When Sc2TaNbN4 (space group P-6m2) is calculated with DFT (PBE) (remark: doubtful), the shear modulus (VRH average) is 189.6 GPa, the Young's modulus E in the Hill approximation is 460.1 GPa, the C11 is 523.9 GPa, the C12 is 151.1 GPa, the C13 is 129.6 GPa and the C33 is 542.3 GPa.
We ran rSCAN on a neutral Ti-on-Hf antisite defect in Ti2HfN3 (space group I4/mmm) (30-site supercell) and found that its density of states within about 0.4 eV of the Fermi energy is 0.394 states/eV per atom.
We ran PBE+D4 on ordered BeSe0.75S0.25 (space group P-43m) and found that its mean electronic dielectric constant ε∞ is 5.837, its static refractive index n(0) averaged over directions is 2.416 and its optical birefringence (extraordinary minus ordinary) is 0.000.
When a neutral O interstitial in SnZrS2Se2 (space group Pm) (24-atom cell, chemical potentials of the pure elements) is calculated with SevenNet-l3i5 (machine-learned potential) (remark: doubtful: it includes the strain energy of another functional's geometry), the defect formation energy is -1.19 eV.
We ran PET-OMat-S (machine-learned potential) on a neutral Br-on-Cl antisite defect in AgNaClBr (space group R3m) (28-atom cell, chemical potentials of the pure elements) and found that its defect formation energy is 0.42 eV.
We ran PBEsol+U on V substituting for Ti (site 1 of 3) in SrPb2Ti3O9 (space group P4mm) (16.7% V) (remark: doubtful) and found that its calculated largest energy gap near the Fermi level is 0.334 eV.
When a (10-10)-oriented WN surface (space group P6_3mc) (t_film = 7.6 Å) is calculated with DFT (PBEsol) (remark: doubtful: it includes the strain energy of another functional's geometry), the E_surf is 1.63 J/m^2.
When VTi2CN2 (space group P-3m1) is calculated with vdW-DF-cx (remark: doubtful), the density of states within about 0.2 eV of the Fermi energy is 0.463 states/eV per atom.
We ran revPBE on a (111)-oriented fcc Ru surface (t_film = 19.8 Å) (remark: doubtful: it includes the strain energy of another functional's geometry) and found that its E_surf is 2.17 J/m^2.
We ran DFT (PBEsol) on a neutral missing Li atom in AuLiS (space group Fddd) (24-atom cell, chemical potentials of the pure elements) (remark: doubtful: it includes the strain energy of another functional's geometry) and found that its defect formation energy is 2.79 eV.
We ran DFT (PBEsol) on a (10-11)-oriented Y2TeO6 surface (space group R-3) (t_film = 4.9 Å) and found that its ionisation energy is 5.80 eV.
We ran DFT (PBE) on a neutral In-on-Ga antisite (next to 1 As and 3 P) in In2Ga3P3As2 (space group Cm) (30-atom cell) and found that its average outward displacement of the defect's nearest neighbors is 0.138 Å and its maximum atomic displacement in the host lattice is 0.141 Å.